DFT-r2SCAN gives Gd3Co7B2 (gadolinium cobalt boride) (R-3m, No. 166) a ρ of 9.51 g/cm³, an energy relative to competing phases of 64 meV per atom, an atomisation energy per atom of 4.98 eV per atom and a total density of states (TDOS) at E_F of 0.91 per eV per atom.